Simulation summary

| compound | symmetry | method | electronic density of states near the Fermi level (within about 0.2 eV) [states/eV per atom] |
|---|---|---|---|
| Li2Fe2PAs | P4mm | revPBE | 0.564 |